Calculated properties

| Formula | System | Method | Remark | W–V pair migration energy along [2$\bar{1}$$\bar{1}$0] (Ru sites) [eV] | W–V pair migration energy along [01$\bar{1}$0] (Ru sites) [eV] |
|---|---|---|---|---|---|
| W diffusion along the coincidence interface of Ru(0001) with Ta-terminated WC-type TaN(0001) | matched at 16:13 surface cells, rotated by 13.9°, TaN strained by 2.2% and 2.2% | RPBE | the same calculation in r2SCAN missed its lab check; an idealized interface; metastable, as the host can rebuild around the defect | 2.64 | 2.64 |